Simulation summary

| compound | case | method | remark | result |
|---|---|---|---|---|
| amorphous Al2O3 with 7.2 OH per nm² | Cl atom (bonded to Si; accepting 2 H bonds from O) of intact adsorbed SiH2Cl2, coverage 0.90 per nm² | PBEsol ΔSCF on r2SCAN+rVV10 geometries | its lab check passed, but had no case like this; one small patch, and a learned potential made the glass; the surface is metastable, as it has a lower form; a bond of the surface opens | chlorine 2p3/2 ionisation energy referred to the adsorbate-free surface's vacuum level after calibration against a single measured line 203.57 eV |
| H_i in a-In-Ga-Zn-O (In:Ga:Zn = 2:3:1) | - | HSE06 (relaxed in HSE06) | a learned potential made the glass; not checked against measurements; the RPA puts such levels lower in energy; some of its traps are shallow in r2SCAN, and may ionise in a larger cell | standard deviation among samples of the (+1/-1) adiabatic transition level, each charge's most stable site 0.17 eV |
| NH2/NH-terminated amorphous Si3N4 (4.3 NH2/nm², 4.3 NH/nm²) | reaction [C5HF6O2]* + MoO2Cl2 → Cl* + [C5HF6O2]MoO2Cl at a full inhibitor layer of hexafluoroacetylacetone (enol) (bound by Hhfac + NH2* → C5HO2F6* + NH3; 1.7 per nm²), 1.16 nm² cell, gas at 10 Pa | transition-state theory on rev-vdW-DF2//r2SCAN+rVV10 | not checked against measurements; its edge-sharing tetrahedra may be unusually reactive; one patch of a glass that a learned potential made; the slab has a lower form; with estimated vibrations | log₁₀ of the net reaction rate per surface site (s⁻¹) at 250 °C, side reactions ignored -14.8; log₁₀ of the net reaction rate per surface site (s⁻¹) at 400 °C, side reactions ignored -11.8; log₁₀ of the net reaction rate per surface site (s⁻¹) at 550 °C, side reactions ignored -9.8 |
| monoclinic (P21/c) Hf0.5Zr0.5O2 with Nb on 12.5% of the cation sites and N on 6.25% of the anion sites | stress-free, one quasi-random Hf14Zr14Nb4O60N4 cell | LDA | - | average clamped static dielectric constant 20.5; smallest principal component of the clamped static dielectric tensor 16.3; ε_2^S (static, ε_1^S ≤ ε_2^S ≤ ε_3^S, principal values) 22.1; highest principal static relative permittivity at constant strain 23.0 |